Simulation summary

SrIrGe3 [I4mm] by SevenNet-0 (machine-learned potential) → cell volume per atom 21.0 A^3/atom
Pd$_{4}$Cu$_{3}$As [I4/mmm, tetragonal], V$_{\mathrm{As}}$[0] center, 32-atom simulation cell, with respect to the elemental phases by SevenNet-l3i5 (machine-learned potential) → defect formation energy 1.56 eV
HfNi$_{2}$Si$_{2}$ [I4/mmm, tetragonal] by r2SCAN+rVV10 → electronic density of states near the Fermi level (within about 0.4 eV) 0.506 states/eV per atom
InAl$_{5}$Sb$_{6}$ [Pm, monoclinic], V$_{\mathrm{Sb}}$[0] center (site 5 of 6), 24-atom host supercell by r2SCAN+rVV10 (remark: doubtful) → total spin moment per cell 0.332 μ_B, largest local spin magnetic moment μ$_{spin}$ 0.029 μ_B
Pb$_{2}$ZrTiO$_{6}$ [Cm, monoclinic], N$_{\mathrm{O}}$ center (next to 2 Zr), substituted fraction x = 1/18 by r2SCAN meta-GGA → energy of substitution 5.23 eV
Pd$_{3}$CuIn$_{2}$ [P4/mmm, tetragonal] by PET-MAD-S 1.6 (machine-learned potential) → formation energy -0.44 eV atom⁻¹
half-Heusler TiPtGe [F-43m, cubic] by HSE06 hybrid DFT → calculated E$_{g}$ 1.65 eV
MgV$_{2}$O$_{6}$ [C2/c, monoclinic], (001) surface plane, thickness t = 8.1 Å by HSE06 hybrid DFT → electron affinity (EA) 4.80 eV
In$_{2}$GeGa$_{2}$Te$_{5}$ [Cm, monoclinic], Al$_{\mathrm{Ga}}$ center (site 2 of 2), substituted fraction x = 1/6 by HSE06 hybrid DFT → energy of substitution -0.20 eV
Ba$_{2}$AgZn$_{7}$ [P-4m2, tetragonal], Au$_{\mathrm{Zn}}$ center (site 3 of 5), substituted fraction x = 1/28 by HSE06 hybrid DFT (remark: doubtful: it relaxed to a cell whose proportions differ from the given one's by over 8%) → energy of substitution -0.85 eV
In$_{2}$Ga$_{6}$Se$_{7}$S [P3m1, trigonal], V$_{\mathrm{Se}}$[0] center (site 3 of 7), 48-atom host supercell by rVV10 → calculated max. energy gap near E$_{F}$ 0.342 eV, calculated gap between the highest occupied and lowest unoccupied levels 0.342 eV
Pt$_{4}$Ag$_{2}$SeS$_{5}$ [Cm, monoclinic] by HSE06 hybrid DFT (remark: doubtful) → electron effective mass 0.25 m₀